## InPdCoZr (F4̄3m, no. 216), double counting: fixed, bands: r2scan, kelvin: 600
r2SCAN+DMFT at 600 K with a fixed double counting, paramagnetic results
DMFT gap in the paramagnetic phase: 0.0 eV